rhombohedral Y2Se3 (10-11) [R-3c], 11.7 Å thick / HSE06 / γ_surf: 0.82 J/m2
trigonal CoAg2Cu3 (10-10) [P-3m1], 6.9 Å thick / PET-OMat-S (machine-learned potential) / γ_surf: 1.09 J/m2